Compound & Space group & Method & Remark & Density of states N(E) averaged over approximately E$_{F}$ ± 0.2 eV [states/eV per atom] \\
\hline
BiPbCu$_{2}$Ca$_{4}$ & R-3m & LDA & doubtful & 0.288 \\